{"formula": "wurtzite-stannite Cu2CdGeSe4", "case": "(010) face, 13.7 Å film", "xc": "SOGGA", "conduction band minimum below the vacuum level [eV]": 4.54}
{"formula": "SrAu2SnS4", "sg": "I222", "case": "(010) face, 19.0 Å film", "xc": "hybrid DFT (HSE06)", "conduction band minimum below the vacuum level [eV]": 3.90}
{"formula": "YTlGeBr6", "case": "(11-20) thin film, about 14 Å thick (on the ordered crystal's own axes), with Cl for the outermost Br", "xc": "DFT (r2SCAN)", "conduction band minimum below the vacuum level [eV]": 2.94}
{"formula": "Pb2ZnO2Cl2", "sg": "C2/m", "case": "two-dimensional structure, 2 layers", "xc": "rev-vdW-DF2", "conduction band minimum below the vacuum level [eV]": 3.11}
{"formula": "Mg2SnSiP4", "sg": "I-4", "case": "(100) face, 11.6 Å film", "xc": "r2SCAN+rVV10", "conduction band minimum below the vacuum level [eV]": 3.83}
{"formula": "InSbO3", "sg": "R3m", "case": "(11-20) face, 8.9 Å film", "xc": "hybrid DFT (HSE06)", "conduction band minimum below the vacuum level [eV]": 3.70}
{"formula": "MgHgI2", "sg": "R-3m", "case": "(11-20) surface, 12.3 Å film", "xc": "DFT (PBEsol)", "conduction band minimum below the vacuum level [eV]": 3.57}
{"formula": "SrBiO3", "case": "(11-20) thin film, about 12 Å thick (on the ordered crystal's own axes)", "xc": "MS-B86bl", "conduction band minimum below the vacuum level [eV]": 3.76}